We ran PBEsol on Sc2In2Al2GaN7 (Cm) and found that its calculated E$_{gap}$ is 1.83 eV.
When Si substituting for P in chalcopyrite CdGeP$_{2}$ (I$\bar{4}$2d) (1 out of 16) is calculated with r2SCAN+rVV10, the total spin moment per cell is 1 Bohr magnetons and the highest spin magnetic moment among all atomic sites is 0.239 Bohr magnetons.